Calculated properties

| compound | space group | method | remark | enthalpy of mixing ΔH_mix from the P4/mmm end members PdAu6 and PdCu6 [meV/atom] |
|---|---|---|---|---|
| Au2Cu4Pd | P-4m2 | DFT-r2SCAN | doubtful | -53.66 |